According to vdW-DF, a neutral fluorine-site vacancy (next to 1 Li) in CaF8HfLi2 [I-4] (24-atom supercell, referenced to the pure elements) (remark: doubtful: it includes the strain energy of another functional's geometry) has a defect formation enthalpy ΔHf of 7.01 eV.
At the MS-PBEl level, a neutral Sb vacancy (site 1 of 6) in InGa7As2Sb6 [P1] (32-atom cell, from the pure elements) (remark: doubtful: it includes the strain energy of another functional's geometry) shows a defect formation enthalpy ΔHf of 2.63 eV.
At the PBEsol level, a neutral thorium-site vacancy in C15 Os2Th (24-atom supercell, Os-rich conditions) shows a defect formation enthalpy ΔHf of 2.90 eV.
According to HSE06, neutral antimony on the platinum site (site 2 of 5) in Pt5SbSr [P-1] (42-atom supercell, referenced to the pure elements) (remark: doubtful: it includes the strain energy of another functional's geometry) has a defect formation enthalpy ΔHf of 0.67 eV.
According to MACE-MPA-0 (machine-learned potential), a neutral H interstitial in Ir4Ga3Al [P4/mmm] (32-atom cell, from the pure elements) has a defect formation enthalpy ΔHf of 0.96 eV.
According to PBEsol, neutral interstitial germanium in Ge13Sn [Imm2] (28-atom supercell, Sn-rich conditions) has a defect formation enthalpy ΔHf of 2.94 eV.
At the PBEsol level, neutral interstitial calcium in Ag3Ca4Rh [R-3m] (32-atom supercell, referenced to the pure elements) (remark: doubtful) shows a defect formation enthalpy ΔHf of 2.29 eV.
At the HSE06 level, neutral carbon in an interstitial position in Cu3Sn [I4/mmm] (32-atom supercell, Sn-rich conditions) (remark: doubtful: it includes the strain energy of another functional's geometry) shows a defect formation enthalpy ΔHf of 3.86 eV.
At the r2SCAN level, neutral rhodium on the platinum site in Al4Pt3Rh [R3] (32-atom supercell, referenced to the pure elements) shows a defect formation enthalpy ΔHf of 0.25 eV.
According to HSE06, neutral aluminum on the iridium site in Al2CuIr [Cmme] (32-atom supercell, referenced to the pure elements) (remark: doubtful: it includes the strain energy of another functional's geometry) has a defect formation enthalpy ΔHf of 5.17 eV.
According to PBEsol, a neutral iridium-site vacancy (site 3 of 4) in Ir9PtW2 [P4/mmm] (48-atom supercell, referenced to the pure elements) has a defect formation enthalpy ΔHf of 3.03 eV.
According to PBEsol, a neutral Al vacancy in LiCd2AlSe4 [I-4] (40-atom cell, from the pure elements) has a defect formation enthalpy ΔHf of 5.31 eV.